Calculated properties

Compound & Space group & Case & Functional & Remark & Result \\
\hline
amorphous InGaZnO$_4$ with a low mass density of 5.53 g cm⁻³ & - & O atom (bonded to 2 In and 2 Ga; 3.66 Å from the defect) at an O vacancy (charge +2; the missing O was bonded to 2 In and 1 Zn; nearest metals In at 2.2 Å, In at 2.4 Å, Zn at 2.6 Å, Zn at 3.7 Å and Zn at 3.7 Å) & LAK on r2SCAN geometries & such values missed their lab check; a learned potential made the glass & ¹⁷O quadrupolar coupling constant C_Q 1.60 MHz \\
cubic Cu & No. 225 & C–vacancy complex, C adjacent to 5 Cu, including the cost of creating the vacancy, diamond as the carbon source & r2SCAN+rVV10 on rescaled r2SCAN geometries & not checked against measurements & dissolution energy neglecting zero-point vibrations 3.70 eV \\
elementary step SiBr$_2$(CH$_3$)$_2$* + * → SiBr(CH$_3$)$_2$* + Br* on Mo(110) & - & - & r2SCAN+rVV10//rev-vdW-DF2 & the same calculation in rev-vdW-DF2 missed its lab check; the barrier may be too low, as DFT didn't follow the whole path & barrier height from the adsorbed reactant to the transition state 0.20 eV; apparent activation energy relative to the gas-phase reactant -0.87 eV \\
monoclinic HfO$_2$ & - & tellurium-on-oxygen substitution, O sublattice position coordinated by 3 Hf atoms, mean separation 2.08 Å, total spin magnetization 1 μB (charge state +1), 0 μB (charge state 0) & HSE06 & it has rearranged away from the named sites; one charge is never the lowest (negative U) & ΔQ (+1/0) 3.61 amu^½ Å; ΔR$_{max}$ between charge states +1 and 0 0.20 Å \\